DFT results

Calculations on a Hf atom (in a molecule with no bond to the surface; bonded to O and 11 C) of intact adsorbed Hf(MeCp)2Me(OMe) on amorphous SiO2 with 4.1 OH per nm² (coverage 0.69 per nm²) with r2SCAN+rVV10 (remark: one small patch, and a learned potential made the glass; the surface is metastable, as it has a lower form) yield a bond length Hf-O of 2.01 Å, a shortest bond length Hf-C of 2.24 Å, a longest bond length Hf-C of 2.55 Å and a height above the adsorbate-free surface's top heavy atom of 0.9 Å.